DFT results

PBEsol gives the (110) surface of chalcopyrite CuGaSe2 (space group I-42d) (7.9 Å film) an electron affinity of 4.07 eV. Experimentally, CuGaSe2 (I-42d) has an electron affinity of 4 eV.

PBEsol predicts that a (010)-oriented surface of La2IrPd intermetallic (space group P21/m) (film thickness 6.5 Å) has a mean nearest-neighbour distance of 2.846 Å, a film thickness (nucleus to nucleus) of 4.290 Å and a shortest interatomic distance d_min of 2.767 Å.

HSE06 gives a Sn atom occupying an Al lattice site (SnAl) (8-fold site) in NbRh2Al3 intermetallic (space group P4/mmm) (1-in-12 replacement) a D(E) averaged from about 0.4 eV below to about 0.4 eV above E_F of 0.332 states/eV per atom.

r2SCAN predicts that a Cu atom occupying a Ni lattice site (Cu_Ni) (next to 8 Ni and 4 V) in V4Ni5 intermetallic (space group I4/mmm) (1-in-15 replacement) has a length of lattice vector a of 7.957 Å, a cell parameter along the c axis of 3.290 Å, a mean dopant–neighbour distance over the 12 closest atoms of 2.525 Å and a ΔV/V (per-atom volumes) of 0.411 %.

r2SCAN+rVV10 gives the (10-10) surface of Pb4S2SeTe (space group R-3m) (6.2 Å film) a VBM depth below vacuum of 4.72 eV.

PBEsol predicts that InAl4As4Sb (space group R3m) has a bulk modulus of 64 GPa.

PET-OMat-S (machine-learned potential) predicts that CoPt6Ni5 intermetallic (space group Cmmm) (remark: without LO-TO splitting) has a highest Γ-point phonon frequency of 235 cm-1.

r2SCAN gives Si substituting for P in BaMg2P2 (space group I4/mmm) (1 in 18) a substitutional energy of 2.71 eV.

PBEsol gives Pb substituting for Mo in wolframite-type MgMoO4 (space group P2/c) (1 in 4) a substitutional energy of 8.85 eV.

PBEsol predicts that K2Cu2Si3C (space group I4mm) has a highest Gamma-point phonon wavenumber of the calculated cell of 1201 cm-1.

PBEsol gives Hf substituting for Ti in L12 TiAl3 (space group Pm-3m) (1 in 8) a D(E) averaged from about 0.4 eV below to about 0.4 eV above E_F of 0.542 states/eV per atom.

SevenNet-l3i5 (machine-learned potential) predicts that Zr2SbP (space group P63/mmc) has a formation energy of -1.14 eV per atom.